DFT results

1. Si(100)-(2×1):H, one H per surface dimer atom, reaction Si-H* + VOCl3 → Si-VOCl2* + HCl (ligand exchange on a hydrogen-ended surface), surface supercell of 1.18 nm²: r2SCAN+rVV10 (remark: not checked against measurements) adsorption energy before reaction (negative if bound) -0.38 eV, reaction energy (from the separated reactants to the separated products) 0.64 eV, reaction energy (from the separated reactants to the adsorbed products, before desorption) 0.84 eV
2. α-cristobalite SiO2(101) with 2.4 OSiMe3 and 2.4 OH per nm², C atom (in a molecule with no bond to the surface; bonded to 2 H, C and Si) of intact adsorbed (3-aminopropyl)triethoxysilane, coverage 0.61 per nm²: HSE06 ΔSCF on r2SCAN+rVV10 geometries (remark: its lab check passed, but had no case like this; one of several forms of this termination) core-level C 1s binding energy (from the vacuum level of the adsorbate-free surface, calibrated to one measured line) 289.06 eV
3. intermediate in the aqueous cleavage of the Si-N bond of Si(CH3)(OH)2-NHSiH3 (a cluster model of SiCN) by H3PO4 with H3O⁺, 3 further explicit waters, etchant at 1 mol/L, its parts already together, associative path; at this point: adduct: B3LYP-D4/C-PCM Si-N distance (bond to the leaving group) 2.075 Å
4. formation of NH2NH* and H* from N2H4* on the Ru(10-15) slab with EtCp preadsorbed at a surface density of 1.8 nm⁻², A = 1.69 nm²: rev-vdW-DF2 (remark: this method missed its lab check on clean surfaces' barriers; any barrier to entering the layer is left out) energy of the transition state relative to the gas-phase reactant -0.85 eV
5. reactant complex of the gas-phase reaction MoO2(acac)2 + cyclo[NHSiH2NHSiH2] → MoO(cyclo[NSiH2NHSiH2])(acac)2(OH), singlet; second reactant: a molecular model of a silazane ring of two Si; surface modeled: silicon nitride; acac: acetylacetonate: PBE0-D3(BJ)//ωB97X-D3(BJ) (remark: not checked against measurements; a structure keeps a stray imaginary mode) enthalpy at 298 K relative to the separated reactants -34.8 kJ/mol
6. F-covered bixbyite Y2O3(111) with 3.1 F atoms per nm², reaction Y* + 3 F* + SiH4(g) → Y vacancy + YHF2(g) + SiH3F(g) at a top Y atom (originally bonded to 3 O and 3 F), cell area 1.94 nm²: HSE06-D3(BJ)//r2SCAN+rVV10 (remark: r2SCAN+rVV10 missed its lab check on which materials etch) overall reaction energy per atom removed 9.78 eV
7. a 3-atom Re cluster on bare wurtzite ZnO(10-10), lowest form found, unreacted with the surface: r2SCAN+rVV10 (remark: this method missed its lab check; rests on an intact structure that is metastable against reacting with the surface; the flat form may be barely stable, or a saddle) binding energy per atom against isolated adatoms (positive if bound) 2.11 eV, energy to detach one atom as an isolated adatom 2.83 eV, energy per atom relative to the bulk metal 3.69 eV, binding energy per atom against free atoms (positive if bound) 4.27 eV
8. amorphous indium-gallium oxide (1:1 In:Ga), O atom (bonded to 2 In and 1 Ga; 3.96 Å from the defect) at an O vacancy (charge 0; the missing O was bonded to 3 Ga; nearest metals Ga at 1.4 Å, Ga at 1.9 Å, Ga at 2.3 Å, In at 3.4 Å and Ga at 3.7 Å): DFT (r2SCAN) (remark: not checked against measurements; a learned potential made the glass; with the core hole its sign may differ) initial-state O 1s binding-energy shift (relative to its element's mean in the defect-free film) -0.03 eV, initial-state O 1s binding-energy shift (relative to the same atom without the defect) -0.12 eV